bare Mo(110), surface Mo atom (bonded to 10 Mo, and to Si of the adsorbate; 0.1 Å above the adsorbate-free surface's top heavy atom) beside reacted SiI4 (split into Si (on Mo) and 4 × I (on Mo)), coverage 0.89 per nm²; r2SCAN ΔSCF on r2SCAN+rVV10 geometries (remark: its lab check passed, but had no case like this; other products may be lower); core-level Mo 3d5/2 binding energy (from the Fermi level, calibrated to one measured line) 227.80 eV; core-level Mo 3d5/2 binding-energy shift (relative to the substrate's own line) -0.10 eV; initial-state part of the Mo 3d5/2 shift (relative to the substrate's own line) 0.01 eV; final-state (screening) part of the Mo 3d5/2 shift (relative to the substrate's own line) -0.11 eV